Calculations on a substitutional zinc impurity at the aluminum site (ZnAl) (next to 6 Al and 8 Ni) in PtNi<sub>2</sub>CuAl<sub>4</sub> (No. 99) (1 of 16 replaced) with mBEEF yield an electronic density of states near the Fermi level (within about 0.4 eV) of 0.345 states/eV per atom.
Calculations on a substitutional antimony impurity at the selenium site (SbSe) (2-fold site) in PtTeSe<sub>4</sub> (No. 12) (1 of 24 replaced) with HSE06+D3(BJ) yield an electronic density of states near the Fermi level (within about 0.4 eV) of 0.244 states/eV per atom.